First-principles data

According to PBE, SbAgSn2In2 (P-6m2, no. 187) has a lattice constant a of 5.261 Å, a lattice constant c of 6.515 Å, a density of 7.409 g/cm³ and a mean distance to the nearest neighbour of 3.048 Å.
According to PBEsol, Ba2ZrTiO6 (Pmm2) (-1.6% uniaxial strain along [100]) has a lattice constant a of 4.037 Å, a lattice constant b of 8.141 Å, a lattice constant c of 4.180 Å, a density of 6.161 g/cm³, a mean distance to the nearest neighbour of 2.132 Å and a shortest distance from O to its first shell of neighbours of 1.824 Å.
At the PBE+U level, Ni7ZnO8 (Amm2, no. 38) shows a lattice constant a of 4.210 Å, a lattice constant b of 7.159 Å and a lattice constant c of 11.82 Å.
According to PBEsol, B2 SiCo has a lattice constant a of 2.753 Å, a density of 6.926 g/cm³ and a mean distance to the nearest neighbour of 2.384 Å. Measurements on SiCo (cubic, P213) find a density of 6.65 g/cm³.
At the PBE level, Pb2GaVO6 (P4/mmm) (at 8 GPa) shows a lattice constant a of 3.856 Å, a lattice constant c of 7.759 Å, a density of 9.085 g/cm³, a mean distance to the nearest neighbour of 2.041 Å, a shortest distance from Pb to its first shell of neighbours of 2.645 Å and a longest distance from Pb to its first shell of neighbours of 2.827 Å.
According to PBE+D3(BJ), TaPtSe4 (C2/c, no. 15) (+0.75% uniaxial strain along [010]) has a lattice constant a of 11.59 Å, a lattice constant b of 7.081 Å, a lattice constant c of 6.253 Å, a density of 8.962 g/cm³, a mean distance to the nearest neighbour of 2.511 Å and a shortest distance from Se to its first shell of neighbours of 2.494 Å.
According to PBE+U, BaLaNi3O7 (Cm, no. 8) has a lattice constant a of 11.48 Å, a lattice constant b of 11.68 Å, a lattice constant c of 5.386 Å and a β of the conventional cell of 90.10 °.
According to PBEsol, HgZnSe2 (P3m1, no. 156) (+1% uniaxial strain along [0001]) has a lattice constant a of 4.132 Å, a lattice constant c of 6.946 Å, a density of 6.856 g/cm³, a mean distance to the nearest neighbour of 2.508 Å, a shortest distance from Se to its first shell of neighbours of 2.450 Å and a longest distance from Se to its first shell of neighbours of 2.634 Å.